Q: What does r²SCAN with semicore states give for a Ga atom (bonded to 4 O at 1.82 to 1.86 Å) in underdense amorphous InGaZnO$_{4}$ of density 5.53 g/cm³ (pristine structure from quench run 6) (remark: such values missed their lab check; a learned potential made the glass)?
A: The C_Q(⁷¹Ga) is 12.5 MHz.